Bi₂GeTe₄ (R3̄m, no. 166)
functional: r²SCAN with spin-orbit coupling
band gap by r2SCAN with spin-orbit coupling: 0.04 eV

Bi3InS6 (R3m)
functional: r²SCAN with spin-orbit coupling
band gap by r2SCAN with spin-orbit coupling: 0.59 eV

TiMoAl₆ (P4/mmm, no. 123)
functional: r²SCAN with spin-orbit coupling
band gap by r2SCAN with spin-orbit coupling: 0.00 eV

LaAuSb₂ (P4/nmm, no. 129)
functional: r²SCAN with spin-orbit coupling
band gap by r2SCAN with spin-orbit coupling: 0.00 eV

Ga₂PbTe (I4̄2d, no. 122)
functional: r²SCAN with spin-orbit coupling
band gap by r2SCAN with spin-orbit coupling: 0.00 eV

Pb6S5 (C2/m)
functional: r²SCAN with spin-orbit coupling
band gap by r2SCAN with spin-orbit coupling: 0.00 eV

YPdGa (Pnma)
functional: r²SCAN with spin-orbit coupling
band gap by r2SCAN with spin-orbit coupling: 0.00 eV

Ga₄Bi₃As (P4̄3m, no. 215)
functional: r²SCAN with spin-orbit coupling
band gap by r2SCAN with spin-orbit coupling: 0.00 eV